Task: estimate the ωB97X-D3(BJ) result for the exchange reaction NbBr5(g) + AlH(CH3)2(g) → NbHBr4(g) + Al(CH3)2Br(g).
Answer: R_Nb–Br (reacting bond in reactant 1) 2.45 Å, Mayer's bond order for the reacting niobium-bromine bond in the first-listed reactant 1.16, Nb Hirshfeld charge (first reactant) 0.61 e, internuclear distance of the reacting Al–H bond in the second reactant 1.59 Å, Mayer's bond order for the reacting aluminum-hydrogen bond in the second-listed reactant 0.94 and Hirshfeld charge on Al in the second reactant 0.55 e

Q: What does ωB97X-D3(BJ) give for the product complex for the gas-phase ligand-exchange reaction NbBr5 + Zn(C2H5)2 → Nb(C2H5)Br4 + Zn(C2H5)Br (singlet state)?
A: The d(Nb–Br) for the bond broken by the reaction is 2.73 Å, the Mayer bond order for the niobium–bromine bond that undergoes cleavage in the reaction is 0.67, the d(Zn–C) for the bond broken by the reaction is 4.22 Å, the Mayer bond order for the zinc–carbon bond that undergoes cleavage in the reaction is 0.00, the niobium–carbon distance for the bond that the reaction forms is 2.15 Å and the Nb-C Mayer bond order (bond formed by the reaction) is 1.09.